Calculated properties

Within HSE06, K5IrO6 (C2/m) is found to have a calculated E_gap of 1.36 eV.
GdCuZn2 (Cmcm) was studied in r2SCAN, where its calculated E_gap equals 0.00 eV.
Within HSE06, BiMgTaO5 (P21/c) is found to have a calculated E_gap of 4.85 eV.
KMnH2BP2O9 (P21/c) was studied in HSE06, where its calculated E_gap equals 5.68 eV.
Within HSE06, Zn2Fe7O12 (I41/amd) is found to have a calculated E_gap of 0.72 eV.
K3Ag2F7 (Ccce) was studied in r2SCAN, where its calculated E_gap equals 0.00 eV.
Au4Zn5 (C2/m) was studied in r2SCAN, where its calculated E_gap equals 0.00 eV.
C9H6O (P212121) was studied in r2SCAN+rVV10, where its calculated E_gap equals 2.54 eV.
Within GW (G₀W₀@r2SCAN), La3NbO7 (Cmcm) is found to have a calculated E_gap of 4.86 eV. When La3NbO7 (phase not stated) is measured, the band gap is 3.9 eV (powder).
CaMg3Cu8 (R3m) was studied in r2SCAN, where its calculated E_gap equals 0.00 eV.
Within r2SCAN+rVV10, KLiMgCl4 (P21/m) is found to have a calculated E_gap of 5.59 eV.
Within HSE06, Rb2Pt3S4 (Fmmm) is found to have a calculated E_gap of 2.37 eV.